| Compound | Method | Remark | Result |
|---|---|---|---|
| amorphous (ZnO)0.48(SiO2)0.351(In2O3)0.17 | r²SCAN with HSE06's shift | a learned potential made the glass | refractive index n at λ = 633 nm 1.842 |
| amorphous (BaO)0.36(ZrO2)0.34(HfO2)0.3 | r²SCAN+rVV10 | a learned potential made the glass | density (d) 6.363 g/cc; elastic modulus (E) 85.4 GPa; average coordination number of the cations 6.42; average bond length d_avg 2.376 Å; energy of formation -3.56 eV/atom |
| amorphous Ge23Sb11S66 | r²SCAN | a learned potential made the glass | εs 7.55 |
| amorphous Ge41Sb28Te15Se16 (at.%) | r²SCAN with HSE06's shift | a learned potential made the glass | refractive index n at λ = 1550 nm 4.830 |